First-principles data

| compound | symmetry | method | result |
|---|---|---|---|
| LaZn | Pmma | r2SCAN | spectral reflectance R(λ) at 450 nm 65 %; spectral reflectance R(λ) at 550 nm 60 %; spectral reflectance R(λ) at 633 nm 61 %; spectral reflectance R(λ) at 650 nm 62 % |
| AcCuGa6 | P4/mmm, no. 123 | r2SCAN | plasma energy 4.61 eV; root-mean-square Fermi velocity 8.53 ×10⁵ m/s; product of resistivity and mean free path 21.2 ×10⁻¹⁶ Ω m²; lowest plasma frequency ω_p 3.61 eV; largest principal plasma frequency 5.04 eV; ρλ along the most favorable axis 18.3 ×10⁻¹⁶ Ω m² |
| CaPtGe2 | Immm | r2SCAN | V/N 19.7 Å³ per atom |
| Gd2RuOsP2O2 | P-4m2 | r2SCAN | Os 5d electron count per atom (filled states) 7.2; E_F-referenced center of mass of the occupied Os 5d partial DOS -3.03 eV; P 3p electron count per atom (filled states) 3.4; E_F-referenced center of mass of the occupied P 3p partial DOS -4.45 eV; O 2p electron count per atom (filled states) 4.8; E_F-referenced center of mass of the occupied O 2p partial DOS -4.20 eV |
| VMn4Ni15 | P4/mmm, no. 123 | r²SCAN with spin–orbit coupling | V orbital moment for magnetization along the c axis -0.004 μB; orbital moment μ_L of V for spins parallel to the a axis -0.002 μB |
| NbV4N2 | C2/m, no. 12 | r2SCAN | V_zz at the Nb nucleus 5.45 ×10²¹ V/m²; electric field gradient asymmetry η at the niobium nucleus 0.14; magnitude of e²qQ/h at the Nb site 42.2 MHz; highest NQR transition frequency for Nb 7.02 MHz; V_zz at the N nucleus -0.56 ×10²¹ V/m²; electric field gradient asymmetry η at the nitrogen nucleus 0.55 |
| Ca5Bi3F | I4/mcm | r²SCAN+rVV10 | Bi 6s electron count per atom (filled states) 1.8; normalized first moment of the occupied Bi 6s projected density of states about the VBM -10.58 eV; Bi 6p electron count per atom (filled states) 4.9; normalized first moment of the occupied Bi 6p projected density of states about the VBM -2.05 eV; F 2p electron count per atom (filled states) 5.8; normalized first moment of the occupied F 2p projected density of states about the VBM -8.11 eV |
| Pb2TeBr2 | P-3m1, no. 164 | r²SCAN shifted to the HSE06 gap with spin–orbit coupling | calculated absorption onset relative to the band gap 0.02 eV; direct absorption onset at α = 10 μm⁻¹ 2.23 eV; α_dir(589 nm) 8.8 per μm; ideal solar conversion efficiency of a 0.5 micron thick PV cell without phonon-assisted absorption 31.5 % |